DFT results

Calculations on the lithium magnesium bromide Li2MgBr4 [Cmmm] with BLYP (remark: doubtful: it includes the strain energy of another functional's geometry) yield a formation energy of -1.64 eV/atom.
Calculations on CaCu4In [F-43m] with MACE-MPA-0 (machine-learned potential) yield a formation energy of -0.18 eV/atom.
With HSE06, we obtain for Zr2Si3C5 [Imm2] (remark: doubtful: it includes the strain energy of another functional's geometry) a formation energy of -0.17 eV/atom.
With r²SCAN, we obtain for the strontium platinum phosphide SrPt3P [P4mm] a formation energy of -0.93 eV/atom.
Calculations on ordered HgS0.25Te0.75 [P3m1] with PBEsol yield a formation energy of -0.12 eV/atom.
Calculations on Mn8B3C [P422] with SCAN (remark: doubtful: it includes the strain energy of another functional's geometry) yield a formation energy of -0.04 eV/atom.
Calculations on CdAlPS [R3m] with MS-PBEl yield a formation energy of -0.65 eV/atom.
With WC, we obtain for the rubidium cesium scandium sulfide RbCsSc2S4 [P-6m2] a formation energy of -1.79 eV/atom.
With r²SCAN+D3(BJ)-ATM+SOC, we obtain for BaGaSiF [P4/nmm] a formation energy of -1.77 eV/atom.
With AM05, we obtain for the barium copper tin germanide BaCuSnGe2 [I4mm] a formation energy of -0.39 eV/atom.
Calculations on the Co-Fe compound Co2Fe3 [C2/m] with PBEsol yield a formation energy of 0.01 eV/atom.
Calculations on the manganese gallium germanide Mn2Ga2Ge [P-3m1] with TM (remark: doubtful: the cell isn't fully relaxed) yield a formation energy of -0.18 eV/atom.
With RPA@r²SCAN, we obtain for the hafnium niobium carbide Hf2NbC2 [R-3m] (remark: doubtful: it includes the strain energy of another functional's geometry) a formation energy of -0.76 eV/atom.
Calculations on InGa3AsSb3 [R3m] with PBEsol yield a formation energy of -0.11 eV/atom.
Calculations on In4PAsBi2 [P-42m] with PET-OMAD-S (machine-learned potential) yield a formation energy of -0.02 eV/atom.
With MACE-MPA-0 (machine-learned potential), we obtain for the Mo-W-Ru compound Mo4WRu3 [P4/mmm] a formation energy of 0.23 eV/atom.